| crystal | system | method | remark | interfacial Sc–Ta contact density (Sc in the film, Ta in the electrode) [per nm²] | d_min(Sc_film–Ta_electrode) [Å] | mean contact distance d(Sc_film–Ta_electrode) [Å] |
|---|---|---|---|---|---|---|
| a shorted capacitor of wurtzite Al0.86Sc0.14N (0001) between Ta(111) electrodes | 8 cation planes thick, ordered alloy with zigzag chains of the rarer cation, bcc Ta strained to fit the film, abrupt single-domain model, at the interface that the polarization points toward | r²SCAN+rVV10 | not checked against measurements; an electrode reconstructed | 11.5 | 3.42 | 3.63 |